First-principles data

Q: What does HSE06 give for K4ZnO3 in Cc, monoclinic?
A: The theoretical electronic band gap is 3.1 eV.

Task: estimate the r²SCAN+rVV10 result for Ta4N5 in I4/m, tetragonal.
Answer: theoretical electronic band gap 0.0 eV

Q: What does HSE06 give for Li2CN2 in I4/mmm?
A: The theoretical electronic band gap is 4.9 eV.

Q: What does HSE06 give for GaSbO4 in P-421m, tetragonal?
A: The theoretical electronic band gap is 3.1 eV.

Task: estimate the HSE06 result for BeGa2O4 in P21/m, monoclinic.
Answer: theoretical electronic band gap 4.7 eV

Q: What does r²SCAN give for Li2PtAs in F-43m?
A: The theoretical electronic band gap is 0.0 eV.

Task: estimate the r²SCAN result for GdRu3Si2 in P6/mmm, hexagonal.
Answer: theoretical electronic band gap 0.0 eV

Q: What does HSE06+D3 give for NbSe2Cl2 in C2/m?
A: The theoretical electronic band gap is 1.3 eV.

Q: What does optB86b-vdW give for ZrTiSe4 in P2/m?
A: The theoretical electronic band gap is 0.0 eV.

Q: What does HSE06 give for YInF6 in P21/m?
A: The theoretical electronic band gap is 7.0 eV.

Q: What does r²SCAN give for KCdPO4 in I-4, tetragonal?
A: The theoretical electronic band gap is 3.7 eV.

Task: estimate the DD-r²SCANH result for LiSi8BO18 in P1, triclinic.
Answer: theoretical electronic band gap 10.2 eV

Q: What does HSE06 give for Ce2H(NH2)N2 in Pm, monoclinic?
A: The theoretical electronic band gap is 2.6 eV.

In the lab, ZnSiP2 (I-42d) shows a band gap of 2.13 eV (77 K, pseudodirect or indirect, weak, E perpendicular to c, possibly defect-related, absorption).
Task: estimate the HSE06 result for chalcopyrite ZnSiP2 in I-42d.
Answer: theoretical electronic band gap 2.0 eV

Q: What does r²SCAN give for KBiW2O8 in C2/c, monoclinic?
A: The theoretical electronic band gap is 3.1 eV.

Task: estimate the r²SCAN result for Cs4Li3F7 in P321, trigonal.
Answer: theoretical electronic band gap 5.5 eV

Q: What does HSE06 give for antiperovskite Ca3SbN?
A: The theoretical electronic band gap is 1.1 eV.

Task: estimate the HSE06 result for PaRh3Be in Pm-3m.
Answer: theoretical electronic band gap 0.0 eV

Q: What does r²SCAN+rVV10 give for NaAs4O6Br in P6/mmm, hexagonal?
A: The theoretical electronic band gap is 3.6 eV.

Task: estimate the r²SCAN result for Nb2MoGaN in Cmcm, orthorhombic.
Answer: theoretical electronic band gap 0.0 eV

Task: estimate the r²SCAN result for Dy2Pd2Cd in P4/mbm (remark: 4f levels left out).
Answer: theoretical electronic band gap 0.0 eV

Q: What does HSE06 give for RbNa2Bi in Fm-3m, cubic?
A: The theoretical electronic band gap is 0.5 eV.

Q: What does HSE06 give for olivine-type LiInSiO4?
A: The theoretical electronic band gap is 5.2 eV.

Q: What does HSE06 give for Cu3PS4 in P63mc?
A: The theoretical electronic band gap is 1.2 eV.